First-principles data

NbBr$_3$ (niobium tribromide) (P$\bar{1}$, no. 2); r2SCAN+rVV10; formation enthalpy -1.05 eV/atom
C19H16ClNO2 (P-1); r2SCAN + spin-orbit coupling; VB spin splitting 0.00 meV; VB spin-splitting coefficient α 0.00 eV Å; conduction band spin-splitting energy 0.00 meV; conduction-band spin-splitting coefficient α 0.00 eV Å
CuNiPt2O6 (Cmmm); r2SCAN+U; formation enthalpy -0.81 eV/atom
Au6 Ca1 Pd5 (Cmmm, no. 65); r²SCAN; formation enthalpy -0.28 eV/atom
Al2 Li2 N8 O1 Sr4 Ta2 (P2$_1$/c, no. 14); r²SCAN; absolute value of the nuclear quadrupole coupling constant of aluminum 3.12 MHz; highest ν$_{NQR}$(Al) 0.892 MHz; Ta-site V$_{zz}$ 13.4 ×10²¹ V/m²; tantalum electric field gradient (EFG) asymmetry parameter 0.68; absolute value of the nuclear quadrupole coupling constant of tantalum 1024 MHz; highest ν$_{NQR}$(Ta) 209 MHz
P (Imma); r²SCAN; DOS at E$_F$ 0.071 per eV per atom
C$_{10}$H$_{12}$O$_4$ (P$\bar{1}$, no. 2); r2SCAN+rVV10; CBM effective mass 1.70 m₀
Pt1 Rh6 Zn1 (C2/m, no. 12); r²SCAN; interband imaginary permittivity ε″ at 0.5 eV 216; interband imaginary permittivity ε″ at 0.75 eV 161; interband imaginary permittivity ε″ at 1 eV 120; interband imaginary permittivity ε″ at 1.25 eV 83; interband imaginary permittivity ε″ at 1.5 eV 58; interband imaginary permittivity ε″ at 2 eV 30
C$_8$H$_{12}$Br$_2$Se (C2/c, no. 15); HSE; calculated bandgap energy 3.52 eV
C2 S1 Sn1 Y4 (P$\bar{6}$m2, no. 187); r²SCAN; VLT (10 nm film) 45 %; bandwidth of hyperbolic dispersion 0.53 eV; average interband ε₂ between 800 and 2500 nm 6.9
Zr3Ir2PtZn3 (P-62m); r²SCAN; average atomic basin volume of zirconium from Bader analysis 13.6 Å³; average atomic basin volume of iridium from Bader analysis 24.3 Å³; average atomic basin volume of platinum from Bader analysis 22.7 Å³; average atomic basin volume of zinc from Bader analysis 14.0 Å³
Co4Ni (Immm); r²SCAN; bulk modulus K 212 GPa
Mg3 Pt2 Y1 (Pmc2$_1$, no. 26); r²SCAN; DOS at E$_F$ 0.45 per eV per atom
Ce1 Mg1 Ni4 (F$\bar{4}$3m, no. 216); r²SCAN; ratio of absorption cross-section to particle volume for a small sphere suspended in water at wavelengths of 400 to 700 nm 15 μm²/μm³; ratio of absorption cross-section to particle volume for a small sphere suspended in water at wavelengths of 700 to 1350 nm 3.6 μm²/μm³
Ge2 K1 O6 Tl1 (C2/c, no. 15); r²SCAN; volume per atom 14.0 A^3/atom
Cu3 Pd1 Sb4 Sr2 (P$\bar{4}$m2, no. 115); r²SCAN; DOS at E$_F$ 0.37 per eV per atom
Co1 P1 Ta4 (P4/mcc, no. 124); r²SCAN; per-atom electron population of the occupied Ta(5d) states 4.1; DOS-weighted average of E − E$_F$ over occupied Ta 5d states -2.45 eV; per-atom electron population of the occupied Co(3d) states 7.8; DOS-weighted average of E − E$_F$ over occupied Co 3d states -2.38 eV; per-atom electron population of the occupied P(3p) states 3.5; DOS-weighted average of E − E$_F$ over occupied P 3p states -5.58 eV
Ag1 Fe1 Pt2 (R$\bar{3}$m, no. 166); r²SCAN; volume per atom 15.1 A^3/atom
Co2 Sb2 Sr1 (I4/mmm, no. 139); r²SCAN; formation enthalpy -0.35 eV/atom
FeNbSe2 (P21/c); r2SCAN+rVV10; elastic stiffness constant C$_{46}$ -20.0 GPa
BaTeO$_3$ (barium tellurite) (Pnma, no. 62); r²SCAN; formation enthalpy -2.05 eV/atom
Co1 O8 Os2 Rb1 (C2/m, no. 12); r2SCAN+U; volume per atom 16.6 A^3/atom
C14H26CdN2O12 (P-1); HSE; calculated bandgap energy 4.18 eV
Cu1 La2 P3 Pd4 (P$\bar{4}$m2, no. 115); r²SCAN; Pd–P nearest-neighbor distance 2.39 angstrom; Pd–Cu nearest-neighbor distance 2.44 angstrom; La–P nearest-neighbor distance 3.22 angstrom